* bare Ru(0001) versus methylated amorphous SiO₂ (SiOCH model) with 2.8 Si-CH₃ per nm² and 1.4 OH per nm², initial uptake of (benzene)(1,3-cyclohexadiene)ruthenium with no inhibitor, p_precursor = 10 Pa: transition-state theory on rev-vdW-DF2//r²SCAN+rVV10 (no better than guessing on published processes) (remark: this method missed its lab check on sticking probabilities; first steps on ideal surfaces, not a film's selectivity; one patch of a glass that a learned potential made; the limits are for a further step that takes 1 s or no time; the slab may have a lower form; this approach missed its lab check on selectivity; uptake on Ru(0001) may be too high; uptake on SiOCH may be too low) lower bound on log10(r_uptake on Ru(0001) / r_uptake on SiOCH) at 150 °C 11.1, lower bound on log10(r_uptake on Ru(0001) / r_uptake on SiOCH) at 250 °C 10.2, lower bound on log10(r_uptake on Ru(0001) / r_uptake on SiOCH) at 350 °C 9.6, upper end of the range of log10(rate on Ru(0001) / rate on SiOCH) for uptake at 150 °C 14.4, upper end of the range of log10(rate on Ru(0001) / rate on SiOCH) for uptake at 250 °C 15.4, upper end of the range of log10(rate on Ru(0001) / rate on SiOCH) for uptake at 350 °C 16.1